| Formula | System | Functional | Remark | Zero-point correction to the energy of the molecule beside the bond before it reacts (relative to the free gas and the empty glass) [eV] | Zero-point correction to the reaction energy (from the free gas and the empty glass) [eV] |
|---|---|---|---|---|---|
| non-crystalline GeS2 | reaction S-S + HBr → S-Br + H-S of one molecule with one S-S bond, at one 2.06 Å bond picked for a low transition state, with the attacked S bonded to 1 S and 1 Ge, and the leaving S to 2 S at an angle of 107° to the bond | r²SCAN+rVV10 | a learned potential made the glass | 0.04 | 0.08 |